DFT results

With PBEsol, we obtain for LaPtPdIn [P63mc, No. 186] a lattice parameter a of 4.620 Å, a unit cell dimension c of 9.211 Å, a density of 10.83 g/cm³ and a mean nearest-neighbour distance of 2.838 Å.